Simulation summary

Compound & System & Method & Mixing energy relative to isostructural SnPt2S2Se4 and SnPt2S2Te4 sheets [meV atom⁻¹] \\
\hline
Pt2SnS2Te3Se & 2D form & r²SCAN & 3.862 \\